{"compound": "PtTeCl2", "system": "sheet", "method": "HSE06", "calculated widest band gap in the vicinity of the Fermi level [eV]": 2.627, "calculated E_gap (HOMO-LUMO) [eV]": 2.627}
{"compound": "MgTe", "space_group": "#36", "method": "PBEsol", "Debye temperature from elastic constants [K]": 178.8}